Computed values

Q: What does GFN1-xTB (tight binding) give for a neutral S interstitial (Sᵢ) in Pt₃S₂Se₄ (C2/m) (simulation box of 27 atoms)?
A: The density of states within about 0.4 eV of the Fermi energy is 0.313 states/eV per atom.

Q: What does PBEsol give for Cr replacing Nb (Cr_Nb) in NbP (P6̄m2) (+1.5% equibiaxial strain parallel to (0001), Cr doping level 12.5%)?
A: The density of states within about 0.4 eV of the Fermi energy is 0.369 states/eV per atom.

Q: What does PBEsol give for Co₂Ag₂SiGe₃ (Pm)?
A: The density of states within about 0.4 eV of the Fermi energy is 0.438 states/eV per atom.

Q: What does r2SCAN+SOC give for Cs₂Os₄O₁₁N (P1) (distant dopant pair)?
A: The density of states within about 0.4 eV of the Fermi energy is 0.497 states/eV per atom.

Q: What does WC give for Ag substituting for Ni (next to 2 Al, 6 Ni and 6 Si) in CoNi4Al2Si3 (Amm2) (25% Ag)?
A: The density of states within about 0.4 eV of the Fermi energy is 0.462 states/eV per atom.

Task: estimate the PBEsol result for a neutral vacant C site (Va_C) (site 1 of 3) in GeSi₃C₃Sn (P3m1) (simulation box of 32 atoms).
Answer: density of states within about 0.4 eV of the Fermi energy 0.127 states/eV per atom

Task: estimate the r2SCAN+rVV10 result for Ga replacing Ge (Ga_Ge) (site 1 of 2) in SnGe₂Sb₂Te₆ (Cm) (1-in-6 replacement).
Answer: density of states within about 0.4 eV of the Fermi energy 0.177 states/eV per atom

Task: estimate the PBE result for the (010) surface of AuAl (P2₁/m) (3.5 Å thick film) (remark: doubtful).
Answer: density of states within about 0.4 eV of the Fermi energy 0.428 states/eV per atom

Task: estimate the PBEsol result for Hg replacing Al (Hg_Al) (next to 8 Al, 2 Nb and 2 Ta) in TaNbAl₆ (C2/m) (1-in-36 replacement).
Answer: density of states within about 0.4 eV of the Fermi energy 0.190 states/eV per atom

Task: estimate the PBEsol result for Co₈AsP₃ (Pm) (remark: doubtful).
Answer: density of states within about 0.4 eV of the Fermi energy 0.940 states/eV per atom and spin polarization near EF -10.80 %

Task: estimate the vdW-DF-cx result for a neutral vacant Ge site (Va_Ge) in A15 Nb₃Ge (Pm3̄n) (simulation box of 32 atoms).
Answer: density of states within about 0.4 eV of the Fermi energy 1.123 states/eV per atom

Q: What does PBE give for Cd₃FeO₄ (Fmmm) (remark: not the ground state)?
A: The density of states within about 0.4 eV of the Fermi energy is 0.334 states/eV per atom, the spin polarization near EF is -52.74 % and the max. atomic spin moment ms is 2.110 μ_B.

Q: What does PBE give for a neutral vacant Au site (Va_Au) (next to 9 Au and 3 Sb) in Au₅Sb (R32) (simulation box of 24 atoms) (remark: doubtful)?
A: The density of states within about 0.4 eV of the Fermi energy is 0.287 states/eV per atom.

Q: What does PBEsol give for Y replacing Hf (Y_Hf) in HfZr₃C₄ (Cmmm) ((110)-oriented, in-plane biaxial strain of -2.4%, 1 of 4 sites doped)?
A: The density of states within about 0.4 eV of the Fermi energy is 0.160 states/eV per atom.

Task: estimate the PBEsol result for Ti replacing Cr (Ti_Cr) (next to 1 C) in Nb₂Cr₂CN (P4mm) (1-in-8 replacement).
Answer: density of states within about 0.4 eV of the Fermi energy 0.497 states/eV per atom

Task: estimate the rev-vdW-DF2 result for a neutral vacant Ti site (Va_Ti) in TiPtSe₄ (P3̄m1) (simulation box of 24 atoms).
Answer: density of states within about 0.4 eV of the Fermi energy 0.390 states/eV per atom

Task: estimate the PBE result for Mg replacing Ti (Mg_Ti) in B27 TiSi (doped with 25% magnesium).
Answer: density of states within about 0.4 eV of the Fermi energy 0.552 states/eV per atom

Q: What does PBE give for a neutral Ti vacancy in Ti2Zr3Al (R32) (24-atom cell)?
A: The density of states within about 0.4 eV of the Fermi energy is 1.273 states/eV per atom.

Task: estimate the TPSS result for Si₂CGe (R3m).
Answer: density of states within about 0.4 eV of the Fermi energy 0.181 states/eV per atom

Task: estimate the LDA result for Nb (Im3̄m) (remark: doubtful).
Answer: density of states within about 0.4 eV of the Fermi energy 1.306 states/eV per atom

Q: What does PBEsol give for TaNbAs2P2 (Cm)?
A: The density of states within about 0.4 eV of the Fermi energy is 0.133 states/eV per atom and the E_mix (ref. NbAsP and TaAsP, both Cm) is -1.969 meV atom⁻¹.

Q: What does RPBE give for Co₂Ta₃Nb₃S₁₂ (P321)?
A: The density of states within about 0.4 eV of the Fermi energy is 0.468 states/eV per atom.

Q: What does r²SCAN give for ReCrO6 (P4/mmm) (remark: doubtful)?
A: The density of states within about 0.4 eV of the Fermi energy is 0.274 states/eV per atom.

Task: estimate the optB88-vdW result for Zn replacing Al (Zn_Al) (9-fold site) in Mn₃Ir₂Al₃ (P6̄m2) (doped with 8.33% zinc).
Answer: density of states within about 0.4 eV of the Fermi energy 0.543 states/eV per atom, total magnetic moment per cell 40.97 μ_B and max. atomic spin moment ms 3.401 μ_B